r²SCAN run on GdRhP in I41md, no. 109 finished: volume increment on hydrogen uptake, ΔV/N_H = 1.8 Å3
r²SCAN run on GdZnSi in P-6m2, no. 187 finished: volume increment on hydrogen uptake, ΔV/N_H = 1.0 Å3